Q: What does r2SCAN give for orthorhombic Al₅InP₆ (#21) (remark: doubtful)?
A: The mean electron mass is 0.34 electron masses.

Task: estimate the HSE06+D3(BJ) result for triclinic C₂H₇N₃O₂ (#2) (at 2 GPa).
Answer: calculated band gap 5.10 eV

Task: estimate the LDA result for SrZrSb (I4/mmm) (+1.2% biaxial strain in the (001) plane).
Answer: density of states within about 0.2 eV of the Fermi level 0.906 states/eV per atom and mean in-plane stress, positive in tension 1.323 GPa

Q: What does r2SCAN give for tetragonal Ni₂Pt₃Co₂ (#107) (+2.4% uniaxial strain along [110], other dimensions held) (remark: doubtful: the cells may be in different spin or electronic states, so their differences needn't come from the stated change)?
A: The shortest distance from Co to its first shell of neighbours is 2.437 Å.